* amorphous Al2O3 with 7.2 F/nm², reaction Al(Me2amd)2* + F* → Al vacancy + AlF(Me2amd)2(g) (Me2amd = N,N'-dimethylacetamidinate) at a top Al atom (originally bonded to 2 O and 2 F), 1.11 nm² cell: rev-vdW-DF2//r²SCAN+rVV10 (remark: not checked against measurements; crowded by its periodic images; one patch of a glass that a learned potential made; the surface is metastable, as it has a lower form) desorption energy of the etch product 2.65 eV
* clean a-HfO2, reaction Hf(hfac)4* + 4 H* (on O) → Hf vacancy holding 4 H + Hf(hfac)4(g) at a top Hf atom (originally bonded to 5 O), 1.19 nm² cell: rev-vdW-DF2//r²SCAN+rVV10 (remark: not checked against measurements; a state may be metastable; crowded by its periodic images; one patch of a glass that a learned potential made) desorption energy of the etch product 1.84 eV
* α-AlF3(01-12) + 1 AlF3, reaction Al(HCOO)3* → Al(HCOO)3(g) at the added Al atom (originally bonded to 5 F), 1.92 nm² cell: rev-vdW-DF2//r²SCAN+rVV10 (remark: not checked against measurements; a state may be metastable) desorption energy of the etch product 3.48 eV